DFT results

wurtzite aluminium nitride (P63mc), (Be_{Al} + Ga_{Al}) complex, charge -1, atom: Ga with 4 N at 1.93 to 1.97 Å, part of the defect by HSE06 ΔSCF on r2SCAN geometries (remark: such values missed their lab check, which had only other elements) => ΔEB(Ga 2p) relative to Ga_Al (q = 0) -0.59 eV
bare Cu(111), C atom (bonded to 2 H, N and C) of intact adsorbed (3-aminopropyl)triethoxysilane, coverage 0.67 per nm² by r2SCAN ΔSCF on r2SCAN+rVV10 geometries (remark: not checked against measurements) => core-level C 1s binding-energy shift (relative to C bonded to 2 H, N and C in gaseous APTES, after adding the adsorbate-free surface's work function) -0.26 eV, initial-state part of the C 1s shift (relative to C bonded to 2 H, N and C in gaseous APTES, after adding the adsorbate-free surface's work function) 1.79 eV, final-state (screening) part of the C 1s shift (relative to C bonded to 2 H, N and C in gaseous APTES, after adding the adsorbate-free surface's work function) -2.05 eV
Al8SbAs7 (F-43m), Br_{Sb}, ordered alloy by HSE06 => trap level Et − Ev (0/2+) 1.37 eV, trap depth Ec − Et (0/2+) 0.30 eV
hafnium zirconate (Pc), (F_{O} + Sc_{Hf}) complex, polar orthorhombic phase, Hf and Zr in alternate (001) planes, charge -1, spin 1/2, on the O site with 2 Hf and 1 Zr at a mean 2.11 Å, about C1 symmetry, nucleus: Zr with 6 O at 2.08 to 2.27 Å and 1 F at 2.34 Å, with the most spin by r2SCAN on HSE06 geometries (remark: hardly checked against measurements for such a metal; the orbital term is left out, and may be large; the isotropic part lacks core polarization; in a test radical the isotropic part was over 25% off the all-electron value) => ⁹¹Zr dipolar hyperfine term T (A∥ = a_iso + 2T) -15.1 MHz
wurtzite gallium mononitride, (P_{N} + Be_{i}) complex, charge +2, Cs symmetry, local vibrational mode: the highest of 6 by RPBE at r2SCAN's lattice => wave number within the harmonic approximation 776 cm-1
IrH(PF3)4(ads) → Ir(PF3)4(ads) + H(ads) on Ir(111) at a NH precoverage of 5.6 nm⁻², surface cell area 1.61 nm² by r2SCAN+rVV10//rev-vdW-DF2 (remark: the same calculation in rev-vdW-DF2 missed its lab check on clean surfaces' barriers; the layer has a lower arrangement that the search missed; the search may have missed a lower arrangement of the layer) => activation energy from the adsorbed reactant 0.60 eV, TS energy vs. gas-phase reactant -0.43 eV
amorphous Ga2O3, O atom (bonded to 3 Ga; 2.58 Å from the defect) at an O vacancy holding two H (charge 0; as two H on metals; the missing O was bonded to 3 Ga; nearest metals Ga at 1.6 Å, Ga at 2.0 Å, Ga at 2.1 Å, Ga at 3.0 Å and Ga at 3.6 Å) by HSE06 on r2SCAN geometries (remark: such values missed their lab check; a learned potential made the glass) => ¹⁷O quadrupolar coupling constant C_Q 5.59 MHz
rutile tin(IV) oxide, Si_{Sn}, charge state 0, D2h point symmetry by HSE06 at r2SCAN's lattice => mean Si–O distance (defect Si to 6 O neighbours) 1.860 Å
O vacancy with added F near the Al2O3/GaN(0001) interface, interface 2 between GaN (N face, (000-1)) and amorphous Al2O3, 1.1 Å into the Al2O3 by HISS (remark: one site in one model; the defect moves or rebonds away from this site; not checked against measurements) => fluorine binding energy referenced to the isolated atom (Fermi energy at the center of the GaN bandgap, positive if favorable) 6.96 eV, energy gain on capture of a neutral F atom from vacuum (Fermi level at the GaN conduction-band minimum, positive if exothermic) 4.93 eV
(101) surface of α-cristobalite SiO2 with a single-silanol density of 4.9 nm⁻², N atom (in C5H15N2O3Sn; bonded to 2 C and Sn; accepting an H bond from O; one of 2 alike) of the adsorbed product of the step O-SnMe(NMe2)2* + O3 → O-Sn(NMe2)2(OOOMe)* (earlier: SnMe(NMe2)3 binds at O-H and loses NMe2 as HNMe2), surface coverage 0.61 nm⁻² by r2SCAN+rVV10 (remark: the product may have lower forms) => length of the N–C bond 1.47 Å, length of the N–Sn bond 2.06 Å, r(H···A) as hydrogen-bond acceptor from O–H 1.64 Å, perpendicular height above the outermost heavy atom of the adsorbate-free substrate 1.9 Å
reaction Ni(EtCp)2(g) + 11/2 [AlH(CH3)2]2(g) → NiAl3(s) + 2 Al(EtCp)(CH3)2(g) + 6 Al(CH3)3(g) + 11/2 H2(g) by r2SCAN+rVV10//rev-vdW-DF2 (remark: this method missed its lab check, putting depositions too far uphill) => electronic energy of reaction 1.30 eV, free energy change of the reaction at 200 °C, 1 bar of each gas -3.70 eV, free energy change of the reaction at 300 °C, 1 bar of each gas -4.66 eV, free energy change of the reaction at 400 °C, 1 bar of each gas -5.62 eV
elementary step CH4* → CH3* + H* on CoSi(100) (Co/Si termination) precovered with 6.8 CH3 nm⁻², surface cell area 1.17 nm² by r2SCAN+rVV10//rev-vdW-DF2 (remark: the same calculation in rev-vdW-DF2 missed its lab check on clean surfaces' barriers; the slab's lower magnetic state isn't used) => activation energy from the adsorbed reactant 1.05 eV, TS energy vs. gas-phase reactant 0.85 eV, transition-state energy relative to that on the clean surface, both referenced to the gas phase 0.47 eV